{"formula": "Cs2NiPo2", "sg": "Immm", "case": "(010) surface, 8.4 Å film", "xc": "r2SCAN+rVV10", "valence band maximum below the vacuum level [eV]": 3.37}
{"formula": "Br2 Cl4 Rb2 Ru1(100) slab", "sg": "I4/mmm", "case": "14.2 Å thick layer", "xc": "DFT-HSE06", "valence band maximum below the vacuum level [eV]": 7.02}
{"formula": "lithium copper oxide Li5CuO4", "sg": "C2/m", "case": "(100) facet, 4.5 Å thick layer", "xc": "DFT-r2SCAN", "valence band maximum below the vacuum level [eV]": 5.67}
{"formula": "ordered InP0.5Sb0.5(100) slab", "sg": "C2", "case": "17.5 Å thick layer", "xc": "DFT-HSE06", "valence band maximum below the vacuum level [eV]": 5.13}
{"formula": "calcium chromium nitride Ca2CrN3", "sg": "P-1", "case": "(100) facet, 9.4 Å thick layer", "xc": "revTPSS", "valence band maximum below the vacuum level [eV]": 2.52}
{"formula": "ordered Cs0.5Rb0.5YSe2(11-20) slab", "sg": "P-6m2", "case": "6.3 Å thick layer", "xc": "N12-SX", "valence band maximum below the vacuum level [eV]": 4.27}
{"formula": "MgCdZn2O4", "sg": "I-4m2", "case": "(100) surface, 6.6 Å film", "xc": "DFT-HSE06", "valence band maximum below the vacuum level [eV]": 5.23}
{"formula": "KScRu2O6", "sg": "Imm2", "case": "(100) surface, 5.6 Å film", "xc": "DFT-r2SCAN", "valence band maximum below the vacuum level [eV]": 3.78}
{"formula": "zinc cyanamide(110) slab", "sg": "I-42d", "case": "15.5 Å thick layer", "xc": "DFT-HSE06", "valence band maximum below the vacuum level [eV]": 6.91}
{"formula": "magnesium cadmium zinc telluride MgCdZnTe3", "case": "slab cut parallel to the (010) plane, thickness ≈ 9 Å, indices referred to the ordered cell, S substituted for the outermost Te", "xc": "DFT-HSE06", "valence band maximum below the vacuum level [eV]": 6.06}
{"formula": "Hg1 Rb1 Sb1 Se3(001) slab", "sg": "P21/c", "case": "12.6 Å thick layer", "xc": "PBEsol+D3", "valence band maximum below the vacuum level [eV]": 3.93}
{"formula": "As1 B3 N1 P1(010) slab", "sg": "Cm", "case": "8.9 Å thick layer", "xc": "SG4", "valence band maximum below the vacuum level [eV]": 5.30}
{"formula": "stishovite (silicon dioxide)", "sg": "P42/mnm", "case": "(100) facet, 6.3 Å thick layer", "xc": "DFT-PBEsol", "valence band maximum below the vacuum level [eV]": 8.74, "expt.": "SiO2 (amorphous): ionisation energy 9.4 eV"}
{"formula": "Sc2AlNbO7", "sg": "Cm", "case": "(010) surface, 8.9 Å film", "xc": "HSEsol", "valence band maximum below the vacuum level [eV]": 7.50}
{"formula": "MgHgS2", "sg": "Cm", "case": "(010) surface, 3.8 Å film", "xc": "DFT-HSE06", "valence band maximum below the vacuum level [eV]": 6.54}
{"formula": "Cd6SSe4Te", "sg": "C2", "case": "(100) surface, 19.4 Å film", "xc": "DFT-PBEsol", "valence band maximum below the vacuum level [eV]": 5.62}
{"formula": "SrCuBiSe3", "sg": "P21/m", "case": "(010) surface, 4.1 Å film", "xc": "optB88-vdW", "valence band maximum below the vacuum level [eV]": 4.77}
{"formula": "ordered CdS0.6Te0.4(100) slab", "sg": "Imm2", "case": "4.3 Å thick layer", "xc": "DFT-r2SCAN", "valence band maximum below the vacuum level [eV]": 5.99}
{"formula": "Cs-Cu-Bi compound Cs5CuBi2", "sg": "R-3m", "case": "(10-10) facet, 5.6 Å thick layer", "xc": "DFT-r2SCAN", "remark": "doubtful: the run may have ended in a false, metastable or unconverged electronic or spin state", "valence band maximum below the vacuum level [eV]": 1.68}
{"formula": "CsSrCl3", "sg": "P4/mbm", "case": "(100) surface, 11.6 Å film", "xc": "DFT-HSE06", "valence band maximum below the vacuum level [eV]": 7.70}
{"formula": "cadmium(II) bromide", "sg": "R-3m", "case": "ultrathin sheet, 4 layers thick", "xc": "MVS", "valence band maximum below the vacuum level [eV]": 7.97}
{"formula": "aluminum telluride Al2Te5", "sg": "C2/m", "case": "ultrathin sheet, 2 layers thick", "xc": "vdW-DF3-opt1", "valence band maximum below the vacuum level [eV]": 4.95}
{"formula": "Sr2NiO3Cl", "case": "(100) film, about 8 Å thick, with V for the outermost Ni", "xc": "HSE12", "valence band maximum below the vacuum level [eV]": 5.30}
{"formula": "As1 P1", "sg": "P21/m", "case": "ultrathin sheet, 1 ML", "xc": "r2SCAN+D4", "valence band maximum below the vacuum level [eV]": 5.82}